Simulation summary

PBE0-D3(BJ)//ωB97X-D3(BJ) run on the gas-phase dissociative ionization e⁻ + Fe(CO)3(NMe3) → Fe(CO)2(NMe3)⁺ + CO + 2 e⁻ (remark: not checked against measurements; a ground state's spin is unsure) finished: thermochemical reaction threshold ΔE(0 K) = 7.40 eV